{"compound": "the reaction CH3C(C)CHC(CH)CH3* → CH3C(C)CHC(C)CH3* + H* on Ru(0001)", "method": "rev-vdW-DF2", "C-H distance in the transition state (breaking bond) [Å]": 1.56, "magnitude of the transition state's imaginary frequency (rigid slab) [cm-1]": 778, "net Bader charge on the adsorbate in the transition state [e]": -0.94, "zero-point correction to the forward barrier [eV]": -0.10}
{"compound": "hydrogen abstraction from Ta(CH3CH(CH2)CH3)Cl4* by the Al-terminated Al3Ta(110) surface to form Ta(CH3C(CH2)CH3)Cl4* and H*", "method": "rev-vdW-DF2", "remark": "the barrier may be too low, as DFT didn't follow the whole path", "C-H distance in the transition state (breaking bond) [Å]": 1.63, "magnitude of the transition state's imaginary frequency (rigid slab) [cm-1]": 729, "net Bader charge on the adsorbate in the transition state [e]": -2.07, "zero-point correction to the forward barrier [eV]": -0.13}
{"compound": "the reaction CH3C(CH2)NC(CH3)NC(CH2)CH2* → CH3C(CH)NC(CH3)NC(CH2)CH2* + H* on Cu(111)", "method": "rev-vdW-DF2", "C-H distance in the transition state (breaking bond) [Å]": 1.77, "magnitude of the transition state's imaginary frequency (rigid slab) [cm-1]": 1036, "net Bader charge on the adsorbate in the transition state [e]": -0.91, "zero-point correction to the forward barrier [eV]": -0.16}
{"compound": "CH3CH2CH* dissociation to CH3CH2C* + H* at the (0001) surface of cobalt", "method": "rev-vdW-DF2", "C-H distance in the transition state (breaking bond) [Å]": 1.50, "magnitude of the transition state's imaginary frequency (rigid slab) [cm-1]": 613, "net Bader charge on the adsorbate in the transition state [e]": -0.42, "zero-point correction to the forward barrier [eV]": -0.08}
{"compound": "surface reaction CH3C(CH)NCHCHNC(CH3)CH3_ads → CH3C(CH)NCHCHNC(CH2)CH3_ads + H_ads on NiAl(110), Al/Ni termination", "method": "rev-vdW-DF2", "C-H distance in the transition state (breaking bond) [Å]": 1.72, "magnitude of the transition state's imaginary frequency (rigid slab) [cm-1]": 745, "net Bader charge on the adsorbate in the transition state [e]": -2.08, "zero-point correction to the forward barrier [eV]": -0.18}
{"compound": "CH2CH(CH2)O* dissociation to CH2CH(CH)O* + H* at the (111) surface of iridium", "method": "rev-vdW-DF2", "C-H distance in the transition state (breaking bond) [Å]": 1.61, "magnitude of the transition state's imaginary frequency (rigid slab) [cm-1]": 798, "net Bader charge on the adsorbate in the transition state [e]": -0.58, "zero-point correction to the forward barrier [eV]": -0.15}
{"compound": "reaction Ni(CH2CHCH2)(Cp)* + O* → Ni(cyclo[CCHCHCHCH])(CH2CHCH2)* + OH* on Ni(111)", "method": "rev-vdW-DF2", "C-H distance in the transition state (breaking bond) [Å]": 1.45, "H-O distance in the transition state (forming bond) [Å]": 1.26, "magnitude of the transition state's imaginary frequency (rigid slab) [cm-1]": 1506, "net Bader charge on the adsorbate in the transition state [e]": -0.75, "zero-point correction to the forward barrier [eV]": -0.11}
{"compound": "the reaction CH3CH2CH2* → CH3CHCH2* + H* on Si-terminated hexagonal MoSi2(10-11)", "method": "rev-vdW-DF2", "remark": "the surface itself rearranges; the barrier may be too low, as DFT didn't follow the whole path", "C-H distance in the transition state (breaking bond) [Å]": 1.77, "magnitude of the transition state's imaginary frequency (rigid slab) [cm-1]": 688, "net Bader charge on the adsorbate in the transition state [e]": -1.05, "zero-point correction to the forward barrier [eV]": -0.18}
{"compound": "the reaction cyclo[CH(CH3)CH2CH2CH2CH2]* → cyclo[C(CH3)CH2CH2CH2CH2]* + H* on Si-terminated PtSi(011) (axes b < a < c)", "method": "rev-vdW-DF2", "remark": "further bonds break past the saddle", "C-H distance in the transition state (breaking bond) [Å]": 1.96, "magnitude of the transition state's imaginary frequency (rigid slab) [cm-1]": 187, "net Bader charge on the adsorbate in the transition state [e]": -0.28, "zero-point correction to the forward barrier [eV]": -0.22}
{"compound": "surface decomposition of CH3CC* to CH2CC* + H* on the Si termination of TaSi2(10-12)", "method": "rev-vdW-DF2", "C-H distance in the transition state (breaking bond) [Å]": 1.70, "magnitude of the transition state's imaginary frequency (rigid slab) [cm-1]": 845, "net Bader charge on the adsorbate in the transition state [e]": -2.73, "zero-point correction to the forward barrier [eV]": -0.18}
{"compound": "surface decomposition of CH3CHCHN(CH2)CH2* to CH2CHCHN(CH2)CH2* + H* on the Si termination of NiSi2(111)", "method": "rev-vdW-DF2", "C-H distance in the transition state (breaking bond) [Å]": 1.65, "magnitude of the transition state's imaginary frequency (rigid slab) [cm-1]": 594, "net Bader charge on the adsorbate in the transition state [e]": -1.31, "zero-point correction to the forward barrier [eV]": -0.17}
{"compound": "surface decomposition of CH3N(CH3)CH2CH2NCH3* to CH3N(CH3)CH2CH2NCH2* + H* on the Si termination of CoSi2(111)", "method": "rev-vdW-DF2", "C-H distance in the transition state (breaking bond) [Å]": 1.75, "magnitude of the transition state's imaginary frequency (rigid slab) [cm-1]": 665, "net Bader charge on the adsorbate in the transition state [e]": -0.63, "zero-point correction to the forward barrier [eV]": -0.21}